1. polar orthorhombic zirconium dioxide, As interstitial: DFT-HSE06 (remark: this charge state isn't settled) shortest As–O bond length, q = +5 1.79 Å, shortest As–O bond length, q = +3 1.73 Å, shortest As–O bond length, q = +1 1.82 Å
2. cubic Sc2O3 [Ia-3], As on Sc's site, on the 8a site with 6 O neighbours at a mean 2.12 Å: DFT-r2SCAN shortest As–O bond length, q = +2 1.87 Å, off-center distance of the As dopant, charge state +2 0.01 Å, shortest As–O bond length, q = 0 1.98 Å, off-center distance of the As dopant, charge state 0 0.14 Å
3. orthorhombic ordered Mg0.5Zn0.5O [Pmc2_1], As at the Zn position, an ordered alloy: DD-RSH-CAM (remark: this charge state isn't settled) shortest As–O bond length, q = +3 1.69 Å, off-center distance of the As dopant, charge state +3 0.03 Å, shortest As–O bond length, q = +1 1.79 Å, off-center distance of the As dopant, charge state +1 0.04 Å
4. ferroelectric lithium tantalate, As interstitial: DFT-HSE06 (remark: the guest may have taken a host atom's site) shortest As–O bond length, q = +3 1.86 Å
5. rhombohedral ordered PbZr0.5Ti0.5O3 [R3m], As at the O position, on the 9b site with 1 Zr + 1 Ti + 1 Pb neighbours at a mean 2.19 Å: DD-RSH-CAM shortest As–O bond length, q = +5 1.74 Å, off-center distance of the As dopant, charge state +5 1.92 Å, shortest As–Ti bond length, q = -1 2.37 Å, off-center distance of the As dopant, charge state -1 0.24 Å
6. cubic SrTiO3 [Pm-3m], As on Sr's site: DFT-r2SCAN shortest As–O bond length, q = +1 1.84 Å, off-center distance of the As dopant, charge state +1 0.85 Å
7. rutile titanium dioxide, As at the Ti position: DD-RSH-CAM shortest As–O bond length, q = +1 1.83 Å, off-center distance of the As dopant, charge state +1 0.00 Å, shortest As–O bond length, q = 0 1.82 Å, off-center distance of the As dopant, charge state 0 0.04 Å, shortest As–O bond length, q = -1 2.04 Å, off-center distance of the As dopant, charge state -1 0.03 Å
8. ferroelectric LiNbO3 [R3c], As on Li's site: DFT-r2SCAN shortest As–O bond length, q = +4 1.82 Å, off-center distance of the As dopant, charge state +4 0.18 Å, shortest As–O bond length, q = +2 1.95 Å, off-center distance of the As dopant, charge state +2 0.11 Å